First-principles data

r2SCAN run on Sc4NiRu2 (space group R-3m, No. 166) finished: CIE 1976 lightness = 75, a* value = 0.00, b* (CIELAB color) = 4, chroma C* = 4
r2SCAN run on NiRuAs (space group F-43m, No. 216) finished: CIE 1976 lightness = 77, a* value = 1, b* (CIELAB color) = 9, chroma C* = 9
r2SCAN+rVV10 run on SbSe2 (space group R-3m, No. 166) finished: CIE 1976 lightness = 63, a* value = 2, b* (CIELAB color) = -13, chroma C* = 13
r2SCAN run on SrZn3 (space group Cmcm, No. 63) finished: CIE 1976 lightness = 78, a* value = 2, b* (CIELAB color) = -1, chroma C* = 3
r2SCAN run on LaAuSi3 (space group I4mm, No. 107) finished: CIE 1976 lightness = 82, a* value = -1, b* (CIELAB color) = 1, chroma C* = 1
r2SCAN run on BaPdGe2 (space group R-3m, No. 166) finished: CIE 1976 lightness = 71, a* value = -1, b* (CIELAB color) = 6, chroma C* = 6
r2SCAN run on Y2ZrIr2In3 (space group Amm2) finished: CIE 1976 lightness = 79, a* value = 0.00, b* (CIELAB color) = 4, chroma C* = 4
r2SCAN run on Y2ScP2 (space group P4/mbm, No. 127) finished: CIE 1976 lightness = 68, a* value = 1, b* (CIELAB color) = 0.00, chroma C* = 1
r2SCAN run on TiNiRhSn (space group F-43m, No. 216) finished: CIE 1976 lightness = 75, a* value = 4, b* (CIELAB color) = -1, chroma C* = 4
r2SCAN run on Zr2Co2Ga (space group Immm) finished: CIE 1976 lightness = 77, a* value = 2, b* (CIELAB color) = 0.00, chroma C* = 2
r2SCAN run on Ni6IrPd (space group P4/mmm, No. 123) finished: CIE 1976 lightness = 87, a* value = -1, b* (CIELAB color) = 2, chroma C* = 2
r2SCAN run on Pd9Al2Te (space group P4/mmm, No. 123) finished: CIE 1976 lightness = 83, a* value = 0.00, b* (CIELAB color) = 1, chroma C* = 1
r2SCAN run on Nb6InBi (space group Pm-3) finished: CIE 1976 lightness = 79, a* value = 2, b* (CIELAB color) = -1, chroma C* = 3
r2SCAN run on TaVWMo (space group F-43m) finished: CIE 1976 lightness = 79, a* value = -2, b* (CIELAB color) = 0.00, chroma C* = 2
r2SCAN run on Sc2CoIr3Si4 (space group P-4m2, No. 115) finished: CIE 1976 lightness = 76, a* value = 0.00, b* (CIELAB color) = 2, chroma C* = 2
r2SCAN run on Sr3CuAu (space group C2/m, No. 12) finished: CIE 1976 lightness = 84, a* value = -1, b* (CIELAB color) = 8, chroma C* = 9
r2SCAN run on Mg4Cu3 (space group I4/mmm, No. 139) finished: CIE 1976 lightness = 91, a* value = -2, b* (CIELAB color) = 1, chroma C* = 2
r2SCAN+rVV10 run on Ag2AuSnSe4 (space group I-42m, No. 121) finished: CIE 1976 lightness = 52, a* value = 14, b* (CIELAB color) = -2, chroma C* = 14
r2SCAN run on YCu2Al (space group R-3m, No. 166) finished: CIE 1976 lightness = 80, a* value = -4, b* (CIELAB color) = 11, chroma C* = 12
r2SCAN run on MnCo3 (space group P4/mmm, No. 123) finished: CIE 1976 lightness = 81, a* value = -3, b* (CIELAB color) = 3, chroma C* = 4
r2SCAN run on MoNi2Rh (space group Pmm2, No. 25) finished: CIE 1976 lightness = 85, a* value = -1, b* (CIELAB color) = -2, chroma C* = 3
r2SCAN run on Ni3Te2 (space group P21/m) finished: CIE 1976 lightness = 73, a* value = 6, b* (CIELAB color) = 9, chroma C* = 11
r2SCAN+rVV10 run on black phosphorus (space group Cmce, No. 64) finished: CIE 1976 lightness = 67, a* value = 1, b* (CIELAB color) = -2, chroma C* = 3
r2SCAN run on ZrTi2InC (space group P4/mmm, No. 123) finished: CIE 1976 lightness = 77, a* value = -3, b* (CIELAB color) = -3, chroma C* = 4
r2SCAN run on Ti4Mn3Co (space group Pmmm, No. 47) finished: CIE 1976 lightness = 75, a* value = 2, b* (CIELAB color) = 1, chroma C* = 2
r2SCAN run on ZnGa7 (space group Fm-3m, No. 225) finished: CIE 1976 lightness = 98, a* value = 0.00, b* (CIELAB color) = 0.00, chroma C* = 0.00
r2SCAN run on MgAg2Ga2 (space group R-3m, No. 166) finished: CIE 1976 lightness = 88, a* value = -1, b* (CIELAB color) = -4, chroma C* = 4
r2SCAN run on SrRh2Si (space group Pmmn, No. 59) finished: CIE 1976 lightness = 76, a* value = 2, b* (CIELAB color) = 6, chroma C* = 7
r2SCAN run on SmRh3C (space group Pm-3m) finished: CIE 1976 lightness = 79, a* value = -6, b* (CIELAB color) = 1, chroma C* = 6
r2SCAN run on Ba2Rh3PdSn4 (space group P-4m2, No. 115) finished: CIE 1976 lightness = 77, a* value = 3, b* (CIELAB color) = 11, chroma C* = 12
r2SCAN run on PtCu4Au2 (space group I4/mmm, No. 139) finished: CIE 1976 lightness = 82, a* value = 3, b* (CIELAB color) = 2, chroma C* = 3
r2SCAN run on NbRhGa (space group P63/mmc, No. 194) finished: CIE 1976 lightness = 82, a* value = -1, b* (CIELAB color) = -1, chroma C* = 1